Computed values

Calculations on the (10-12) surface of TlSc4Se3 (space group P63/mmc) with r2SCAN+rVV10 yield a specific surface energy of 1.05 J m⁻².

Calculations on the (102) facet of pentaniobium trisilicide (space group No. 140) with DFT (PBEsol) yield a specific surface energy of 2.69 J m⁻².

Calculations on the (130) surface of Ti3GaC (space group Cmcm) with DFT (r2SCAN) yield a specific surface energy of 2.07 J m⁻².

With DFT (r2SCAN), we obtain for the (211) facet of Fe4 Ga1 (space group No. 87) a specific surface energy of 2.11 J m⁻².

Calculations on the (11-22) facet of hexagonal lanthana with r2SCAN+rVV10 yield a specific surface energy of 1.21 J m⁻².

With DFT (r2SCAN), we obtain for the (012) surface of UMoSi (space group Pnma) a specific surface energy of 2.04 J m⁻².

Calculations on the (103) facet of As32 C1 Ga16 Mg8 Si7 (space group No. 121) with DFT (r2SCAN) yield a specific surface energy of 0.79 J m⁻².

With DFT (r2SCAN), we obtain for the (131) surface of Ti2Ge3Si (space group C2221) a specific surface energy of 1.44 J m⁻².

Calculations on the (001) surface of Ca5Zn3 (space group I4/mcm) with DFT (r2SCAN) yield a specific surface energy of 0.61 J m⁻².

With DFT (r2SCAN), we obtain for the (111) facet of In7 O28 Si8 Y1 (space group No. 5) a specific surface energy of 1.06 J m⁻².

Calculations on the (331) facet of Au1 Ru16 Si15 (space group No. 225) with DFT (r2SCAN) yield a specific surface energy of 1.92 J m⁻².

Calculations on the (100) facet of dibromodichlorosilane (space group No. 14) with r2SCAN+rVV10 yield a specific surface energy of 0.09 J m⁻².

Calculations on the (105) facet of Ag1 Al1 Cd2 Te4 (space group No. 82) with r2SCAN+rVV10 (remark: perhaps lowered by a distortion) yield a specific surface energy of 0.48 J m⁻².

With DFT (PBEsol), we obtain for the (213) facet of Pt3 Sc2 Ti1 (space group No. 123) a specific surface energy of 1.58 J m⁻².

With DFT (r2SCAN), we obtain for the (101) facet of As3 Ga2 In1 (space group No. 9) a specific surface energy of 0.65 J m⁻².

Calculations on the (102) surface of HgBeTe2 (space group I-42d) with DFT (r2SCAN) yield a specific surface energy of 0.26 J m⁻².